| compound | case | functional | result |
|---|---|---|---|
| transition state of the gas-phase reaction CH3C(O)OH + Si(OH)3(Si(OH)3) → SiH(OH)3 + Si(OH)3(OC(O)(CH3)) | singlet path; second reactant: a molecular model of an oxygen vacancy, which is an Si-Si bond; surface modeled: silica | ωB97X-D3(BJ) | r(H–O) for the bond being broken 1.10 Å; Mayer bond order of the breaking H–O bond 0.61; d(Si–Si) of the breaking bond 2.70 Å; Mayer bond order of the breaking Si-Si bond 0.63; H···Si separation in the nascent bond 1.98 Å; Mayer bond order of the developing hydrogen–silicon bond 0.33 |
| reactant complex (RC) for Si(CH₃)₃(OCH₃) + Si(NH₂)(OSiH₃)₃ → Si(CH₃)₃(NHSi(OSiH₃)₃) + CH₃OH (gas phase) | singlet; second reactant: a molecular model of an amino group on oxide; surface modeled: silicon oxynitride | ωB97X-D3(BJ) | H-O bond distance (bond that forms during the reaction) 2.05 Å; Mayer bond order of the H–O bond formed in the reaction 0.04 |
| saddle point of the gas-phase CH₃CH₂OH + c-(OSiH₂OSiH₂OSiH₂OSiH₂) → CH₃CH₂OSiH₂OSiH₂OSiH₂OSiH₂OH reaction | singlet path; second reactant: a molecular model of a siloxane ring of four Si; surface modeled: silica | ωB97X-D3(BJ) | r(H–O) for the bond being broken 1.11 Å; Mayer bond order of the breaking H–O bond 0.60; r(Si–O) for the bond being broken 2.03 Å; Mayer bond order of the breaking Si–O bond 0.53; H···O separation in the nascent bond 1.32 Å; Mayer bond order of the developing hydrogen–oxygen bond 0.32 |
| the gas-phase reaction CH3CH2OH + cyclo[NHSiH2NHSiH2] → CH3CH2OSiH2NHSiH2NH2 | second reactant: a molecular model of a silazane ring of two Si; surface modeled: silicon nitride | ωB97X-D3(BJ) | length of the first reactant's hydrogen–oxygen bond undergoing reaction 0.96 Å; Mayer bond order in reactant 1 of the H–O bond involved in the reaction 0.98 |
| the transition state of the gas-phase reaction CH3CH2OH + SiCl(OSiH3)3 → HCl + Si(OSiH3)3(OCH2CH3) | singlet path; second reactant: a molecular model of a chloride; surface modeled: silica | ωB97X-D3(BJ) | r(H–O) for the bond being broken 0.97 Å; Mayer bond order of the breaking H–O bond 0.88; r(Si–Cl) for the bond being broken 2.28 Å; Mayer bond order of the breaking Si–Cl bond 0.79; H···Cl separation in the nascent bond 2.17 Å; Mayer bond order of the developing hydrogen–chlorine bond 0.09 |
| product complex of the gas-phase protolysis Rh(C2H4)2(acac) + HCl → Rh(C2H4)2Cl + Hacac | singlet; Hacac: acetylacetone (enol), acac: acetylacetonate | ωB97X-D3(BJ) | H-O bond distance (bond that forms during the reaction) 1.00 Å; Mayer bond order of the H–O bond formed in the reaction 0.90 |
| saddle point of the gas-phase CH₃CH₂OH + Si(NH₂)(OSiH₃)₃ → NH₃ + Si(OSiH₃)₃(OCH₂CH₃) reaction | singlet path; second reactant: a molecular model of an amino group on oxide; surface modeled: silicon oxynitride | ωB97X-D3(BJ) | r(H–O) for the bond being broken 1.23 Å; Mayer bond order of the breaking H–O bond 0.41; r(Si–N) for the bond being broken 1.85 Å; Mayer bond order of the breaking Si–N bond 0.93; H···N separation in the nascent bond 1.26 Å; Mayer bond order of the developing hydrogen–nitrogen bond 0.49 |
| transition state of the gas-phase reaction Ru(C2H5)Cp(CO) + SiH3OH → RuH(OSiH3)(C2H5)Cp(CO) | singlet path; second reactant: a molecular model of a lone silanol, in its smallest model; surface modeled: silica | ωB97X-D3(BJ) | r(H–O) for the bond being broken 1.43 Å; Mayer bond order of the breaking H–O bond 0.23; Ru···H separation in the nascent bond 1.60 Å; Mayer bond order of the developing ruthenium–hydrogen bond 0.62; Ru···O separation in the nascent bond 2.14 Å; Mayer bond order of the developing ruthenium–oxygen bond 0.47 |
| the gas-phase reaction Hf(MeCp)2(CH3)2 + HOSiH2OSiH2OH → Hf(OSiH2OSiH2OH)(MeCp)2(CH3) + CH4 | second reactant: a molecular model of a pair of neighbouring silanols; surface modeled: silica | ωB97X-D3(BJ) | internuclear distance of the reacting H–O bond in the second reactant 0.97 Å; H–O Mayer bond order in the second reactant (reacting bond) 0.93 |
| the gas-phase reaction H2O + SiH(OSiH3)3 → H2 + Si(OH)(OSiH3)3 | second reactant: a molecular model of a hydride; surface modeled: silica | ωB97X-D3(BJ) | length of the first reactant's hydrogen–oxygen bond undergoing reaction 0.96 Å; Mayer bond order in reactant 1 of the H–O bond involved in the reaction 1.00; internuclear distance of the reacting Si–H bond in the second reactant 1.47 Å; Si–H Mayer bond order in the second reactant (reacting bond) 0.97; Hirshfeld charge of the reacting Si atom in the second reactant 0.56 e |
| transition state of the gas-phase reaction CoCp(CO) + B(OH)(OSiH3)2 → CoH(OB(OSiH3)2)Cp(CO) | singlet path; second reactant: a molecular model of boron's hydroxyl; surface modeled: silica | ωB97X-D3(BJ) | r(H–O) for the bond being broken 1.37 Å; Mayer bond order of the breaking H–O bond 0.26; Co···H separation in the nascent bond 1.48 Å; Mayer bond order of the developing cobalt–hydrogen bond 0.62; Co···O separation in the nascent bond 1.93 Å; Mayer bond order of the developing cobalt–oxygen bond 0.45 |
| the gas-phase reaction CH3C(O)OH + cyclo[NHSiH2NHSiH2] → CH3C(O)OSiH2NHSiH2NH2 | second reactant: a molecular model of a silazane ring of two Si; surface modeled: silicon nitride | ωB97X-D3(BJ) | H···O separation in the product after cleavage of this bond 2.38 Å; residual H···O Mayer bond order in the product after cleavage of that bond 0.00; H-N distance in the product (new bond) 1.01 Å; MBO of the newly formed H–N bond in the product 0.95; Si-O distance in the product (new bond) 1.71 Å; MBO of the newly formed Si–O bond in the product 1.00 |
| product complex of the gas-phase protolysis Ir(acac)(cod) + HCl → Ir(cod)Cl + Hacac | singlet; Hacac: acetylacetone (enol), acac: acetylacetonate, cod: 1,5-cyclooctadiene | ωB97X-D3(BJ) | H-O bond distance (bond that forms during the reaction) 0.99 Å; Mayer bond order of the H–O bond formed in the reaction 0.91 |
| the product complex of the gas-phase reaction H2O + Si(OH)3(Si(OH)3) → SiH(OH)3 + Si(OH)4 | singlet; second reactant: a molecular model of an oxygen vacancy, which is an Si-Si bond; surface modeled: silica | ωB97X-D3(BJ) | H–O separation for the bond that undergoes scission in the reaction 4.34 Å; H-O Mayer bond order (bond broken by the reaction) 0.00; bond length d_Si–Si of the cleaving bond 4.10 Å; Mayer bond order of the Si-Si bond cleaved in the reaction 0.00; H-Si bond distance (bond that forms during the reaction) 1.47 Å; Mayer bond order of the H–Si bond formed in the reaction 0.97 |
| the transition state of the gas-phase protolysis Ir(acac)3 + HCl → Ir(acac)2Cl + Hacac | singlet path; Hacac: acetylacetone (enol), acac: acetylacetonate | ωB97X-D3(BJ) | H···O separation in the nascent bond 1.05 Å; Mayer bond order of the developing hydrogen–oxygen bond 0.68 |
| reactant complex of the gas-phase reaction Ru(chd)(CO)2 + Si(OH)(NH2)3 → RuH(OSi(NH2)3)(chd)(CO)2 | singlet; second reactant: a molecular model of a silanol on nitride; surface modeled: silicon nitride; chd: 1,3-cyclohexadiene | ωB97X-D3(BJ) | H–O separation for the bond that undergoes scission in the reaction 0.97 Å; H-O Mayer bond order (bond broken by the reaction) 0.89; Ru-H bond distance (bond that forms during the reaction) 2.88 Å; Mayer bond order of the Ru–H bond formed in the reaction 0.00; Ru-O bond distance (bond that forms during the reaction) 3.51 Å; Mayer bond order of the Ru–O bond formed in the reaction 0.00 |